DFT results

r2SCAN+rVV10 predicts that a (111) slab of rubidium hexabromoantimonate(IV) [Fm-3m] (top layer RbBr3, then Sb) has an outer atoms move out from slab middle (Br) of 0.00 Å and an outer atoms move out from slab middle (Rb) of -0.29 Å. DFT-r2SCAN gives a (110) slab of valentinite (antimony(III) oxide) (top layer Sb, then O) an outer atoms move out from slab middle (Sb) of -0.07 Å. DFT-r2SCAN gives the (101) surface of BaRu2P2 [I4/mmm] (ending in half a plane of Ba over Ru) an outer atoms move out from slab middle (Ba) of -0.25 Å. r2SCAN+rVV10 gives La4PSe3(201) [Cmmm] (top layer La, then La2PSe3) an outer atoms move out from slab middle (La) of -0.22 Å. DFT-r2SCAN predicts that BiHO12P4(010) [P-1] (top layer H (out of HO), then O, O, P, O (out of HO) and PO) has an outer atoms move out from slab middle (H) of -0.69 Å. r2SCAN+rVV10 gives Ba4Cl2N4W(101) [P2_1/m] (top layer Cl (out of BaCl), then half a plane of Ba, Ba (out of BaCl) and BaN2Cl) an outer atoms move out from slab middle (Cl) of -0.17 Å. DFT-r2SCAN predicts that the (100) surface of BaZrO3 [I4/mcm] (ending in O over BaZrO) has an outer atoms move out from slab middle (O) of -0.39 Å. r2SCAN+rVV10 predicts that K6OS6Si2(010) [P2_1/c] (top layer K, then S and K) has an outer atoms move out from slab middle (K) of -0.07 Å. DFT-r2SCAN gives B6BrCs3H12Se4(11-20) [P6_3mc] (top layer 2 H, then Cs) an outer atoms move out from slab middle (H) of -0.01 Å. DFT-r2SCAN predicts that bcc iron(110) (top layer Fe, then Fe) has an outer atoms move out from slab middle (Fe) of -0.04 Å. DFT-r2SCAN gives the (10-11) surface of SmIr3B2 [P6/mmm] (ending in half a plane of Ir over B) an outer atoms move out from slab middle (Ir) of -0.46 Å. DFT-r2SCAN gives the (001) surface of Sc4Pt5In [P4/mmm] (ending in half a plane of In over Pt) an outer atoms move out from slab middle (In) of -0.21 Å. DFT-r2SCAN predicts that the (101) surface of CrFe2Rh [I4/mmm] (ending in half a plane of Cr over Fe) has an outer atoms move out from slab middle (Cr) of -0.04 Å. DFT-r2SCAN gives B3NiW3(100) [Cmcm] (top layer B3NiW3, then B3NiW3) an outer atoms move out from slab middle (W) of -0.13 Å, an outer atoms move out from slab middle (Ni) of -0.02 Å and an outer atoms move out from slab middle (B) of -0.09 Å. r2SCAN+U predicts that a (110) slab of magnesioferrite (magnesium ferrite) (top layer half a plane of O, then half a plane of Fe, half a plane of O and MgFeO2) has an outer atoms move out from slab middle (O) of -0.07 Å. DFT-r2SCAN predicts that the (21-31) surface of Zn2SiO4 [R-3] (ending in Zn over Zn and 3 O) has an outer atoms move out from slab middle (Zn) of -1.51 Å. DFT-r2SCAN gives Ga2LaPt2Y(10-10) [P-3m1] (top layer half a plane of LaY, then PtGa) an outer atoms move out from slab middle (Y) of -0.75 Å and an outer atoms move out from slab middle (La) of -0.55 Å. DFT-r2SCAN predicts that Mn3NSn antiperovskite(111) (top layer half a plane of N, then Mn3Sn) has an outer atoms move out from slab middle (N) of -0.31 Å. r2SCAN+rVV10 gives BaBi2Mg2(101) [I4/mmm] (top layer half a plane of Ba, then Mg) an outer atoms move out from slab middle (Ba) of -0.59 Å. DFT-r2SCAN predicts that the (100) surface of ZrTa2N [P4/nmm] (ending in ZrTa2N over ZrTa2N) has an outer atoms move out from slab middle (Zr) of -0.22 Å and an outer atoms move out from slab middle (N) of -0.21 Å. DFT-r2SCAN predicts that HP3-silicon disulfide(110) (top layer S, then Si) has an outer atoms move out from slab middle (S) of 0.69 Å. DFT-r2SCAN gives the (0001) surface of TiTaC2 [R-3m] (ending in half a plane of Ti over C) an outer atoms move out from slab middle (Ti) of -0.28 Å. r2SCAN+rVV10 gives AsCa2OSbSr2(100) [I4mm] (top layer AsCa2OSbSr2, then AsCa2OSbSr2) an outer atoms move out from slab middle (O) of -0.04 Å, an outer atoms move out from slab middle (Sb) of 0.07 Å and an outer atoms move out from slab middle (As) of -0.30 Å. DFT-r2SCAN gives barium antimonate(10-11) [P-31m] (top layer 2 O, then Sb) an outer atoms move out from slab middle (O) of -0.06 Å. DFT-r2SCAN predicts that H2NaO8P2Sc(010) [Cc] (top layer HO, then 2 O, O, H, half a plane of P, PO, O and HO) has an outer atoms move out from slab middle (H) of 0.69 Å and an outer atoms move out from slab middle (O) of 0.19 Å. DFT-r2SCAN gives the (001) surface of BaLaCuS3 [Pnma] (ending in Ba over S) an outer atoms move out from slab middle (Ba) of -0.35 Å. DFT-r2SCAN gives CoGa4Sr(100) [Pmma] (top layer half a plane of Ga, then Ga and SrCoGa) an outer atoms move out from slab middle (Ga) of -0.10 Å. DFT-r2SCAN predicts that the (010) surface of KClO3 [Pnma] (ending in O over KClO) has an outer atoms move out from slab middle (O) of -0.09 Å. DFT-r2SCAN gives AsS4Sc6(100) [Cmcm] (top layer AsS4Sc6, then AsS4Sc6) an outer atoms move out from slab middle (As) of 0.03 Å and an outer atoms move out from slab middle (S) of 0.10 Å. DFT-r2SCAN predicts that rubidium dihydrogen phosphite(010) [P2_1/c] (top layer H (out of H2O), then Rb (out of RbO), half a plane of P2O2, O (out of RbO), 2 H, O, HO (out of H2O) and O) has an outer atoms move out from slab middle (H) of 0.00 Å. DFT-r2SCAN gives L12 MnNi3(110) (top layer half a plane of Ni, then MnNi) an outer atoms move out from slab middle (Ni) of -0.14 Å. DFT-r2SCAN gives monoclinic aluminum niobate(001) (top layer 2 O, then Al) an outer atoms move out from slab middle (O) of 0.02 Å.